First-principles data

- abstraction reaction WCl$_6$ + CH$_3$ → WCl$_5$ + CH$_3$Cl in the gas phase: ωB97X-D3(BJ) Hirshfeld charge of W in the first product 0.51 e, interatomic distance R(C-Cl) of the newly created bond in the second product 1.77 Å, Mayer's bond order for the new carbon-chlorine bond in the second-listed product 0.97, net charge on C in the second product from Hirshfeld population analysis -0.08 e
- abstraction reaction WF$_6$ + SiH$_3$ → WF$_5$ + SiH$_3$F in the gas phase: ωB97X-D3(BJ) Hirshfeld charge of W in the first product 0.94 e, interatomic distance R(Si-F) of the newly created bond in the second product 1.61 Å, Mayer's bond order for the new silicon-fluorine bond in the second-listed product 1.06, net charge on Si in the second product from Hirshfeld population analysis 0.43 e
- abstraction reaction WCl$_6$ + SiCl$_3$ → WCl$_5$ + SiCl$_4$ in the gas phase: ωB97X-D3(BJ) Hirshfeld charge of W in the first product 0.51 e, interatomic distance R(Si-Cl) of the newly created bond in the second product 2.02 Å, Mayer's bond order for the new silicon-chlorine bond in the second-listed product 1.25, net charge on Si in the second product from Hirshfeld population analysis 0.34 e
- abstraction reaction WCl$_5$ + SiCl$_3$ → WCl$_4$ + SiCl$_4$ in the gas phase: ωB97X-D3(BJ) Hirshfeld charge of W in the first product 0.48 e, interatomic distance R(Si-Cl) of the newly created bond in the second product 2.02 Å, Mayer's bond order for the new silicon-chlorine bond in the second-listed product 1.25, net charge on Si in the second product from Hirshfeld population analysis 0.34 e